Computed values

Calculations on TaSiO4 [P21] with r2SCAN yield a calculated energy gap of 1.27 eV. Calculations on Y13Tm3O24 [P1] with r2SCAN yield a V/N of 14.8 Å^3/atom.